Computed values

Task: estimate the the Bethe-Salpeter equation for an X-ray absorption spectrum (on r²SCAN's bands) result for Cs1 N1 O3 in Pmmn.
Answer: BSE absorption cross-section at the first O K-edge peak 2.46 Mb

Q: What does the Bethe-Salpeter equation for an X-ray absorption spectrum (on r²SCAN's bands) give for Ba1 O2 Rb2 in P-3m1?
A: The BSE absorption cross-section at the first O K-edge peak is 0.66 Mb.

Q: What does the Bethe-Salpeter equation for an X-ray absorption spectrum (on r²SCAN's bands) give for Ba2 F6 O1 Ti1 in Cc (element: O)?
A: The BSE absorption cross-section at the first O K-edge peak is 2.98 Mb.

Q: What does the Bethe-Salpeter equation for an X-ray absorption spectrum (on r²SCAN's bands) give for YVO4 in I41/amd?
A: The BSE absorption cross-section at the first O K-edge peak is 2.03 Mb.

Task: estimate the the Bethe-Salpeter equation for an X-ray absorption spectrum (on r²SCAN's bands) result for Cu1 O2 Rb1 in Cmcm.
Answer: BSE absorption cross-section at the first O K-edge peak 3.13 Mb

Q: What does the Bethe-Salpeter equation for an X-ray absorption spectrum (on r²SCAN's bands) give for As2 H2 K1 O8 Sc1 in C2/c (remark: at one of O's 4 sites)?
A: The BSE absorption cross-section at the first O K-edge peak is 2.16 Mb.

Q: What does the Bethe-Salpeter equation for an X-ray absorption spectrum (on r²SCAN's bands) give for Ruddlesden–Popper Nd2Ti2O5S2 (remark: at one of O's 2 sites)?
A: The BSE absorption cross-section at the first O K-edge peak is 1.63 Mb.

Task: estimate the the Bethe-Salpeter equation for an X-ray absorption spectrum (on r²SCAN's bands) result for Ca1 Ge4 O12 Y2 in Cmme (remark: at one of O's 4 sites).
Answer: BSE absorption cross-section at the first O K-edge peak 1.46 Mb